Calculated properties

CoNiTe₄ (cobalt nickel telluride) (P3̄m1, trigonal), (101̄0) surface, 13.3 Å film | LDA | theoretical band gap 0.00 eV
YbMg₂Sb₂ (ytterbium magnesium antimonide) (P3̄m1, trigonal), (0001) surface, 7.4 Å film | r²SCAN+D3(BJ) (remark: 4f levels left out) | theoretical band gap 1.80 eV
ordered W₀.₅Mo₀.₅O₃ (Pm, monoclinic), isolated sheet, 1 layer | HSE06@PBE | theoretical band gap 2.75 eV
ordered Sn₀.₇₅Si₀.₂₅O₂ (C2, monoclinic) | HSE06@PBE | theoretical band gap 3.09 eV
zinc blende Si₀.₅Ge₀.₅ (F4̄3m, cubic) | PBEsol | theoretical band gap 0.46 eV [expt.: Si0.5Ge0.5 (alloy, amorphous): optical gap 1.45 eV (film, hydrogenated a-Si,Ge:H, about 50 at.% Ge, glow discharge, Tauc plot)]
ordered In₀.₅Ga₀.₅As₀.₅P₀.₅ (Pmc2₁, orthorhombic) | HSE06@PBE | theoretical band gap 0.99 eV
Hg₂GeO₄ (Fddd, orthorhombic), isolated sheet, 2 layers | PBE+D3(BJ) | theoretical band gap 2.46 eV
LiTiO2 (P4/mmm) | LDA | theoretical band gap 0.00 eV